Calculated properties

| Compound | Space group | System | Method | Remark | Result |
|---|---|---|---|---|---|
| tetragonal CNTi₂ | P4/mmm | isolated Cu impurity | r²SCAN | it replaces C | ΔH_sol at saturation 2.97 eV; relaxation volume ΔV_rel 8.8 Å³ per solute atom |
| tetragonal Fe₄P₂Zr | P4₂/mnm | isolated Mo impurity | r²SCAN | it replaces Fe | ΔH_sol at saturation 0.85 eV; relaxation volume ΔV_rel 4.2 Å³ per solute atom; solute magnetic moment -0.1 Bohr magnetons |